Computed values

According to PBEsol, Sn2BiSbTe5 (Cmc21) has a formation energy of -0.10 eV/atom.